First-principles data

compound & system & theory & force on N at 5.23 fs (positive back toward the surface) [eV/Å] & force on N at 11.76 fs (positive back toward the surface) [eV/Å] & force on N at 21.47 fs (positive back toward the surface) [eV/Å] & force on N at 32.94 fs (positive back toward the surface) [eV/Å] & force on N at 52.46 fs (positive back toward the surface) [eV/Å] \\
\hline
initially bare Mo(100), then modified (added N: 15.2 per nm²) & recoil ejection of N from the surface, kick along the outward normal to the N atom, which has 3 N-Mo bonds to the surface and is outermost, 0.79 nm² cell at 0 K, one trajectory after a recoil of 8.299 eV & r²SCAN molecular dynamics & 5.81 & 6.07 & 2.11 & 0.95 & 0.33 \\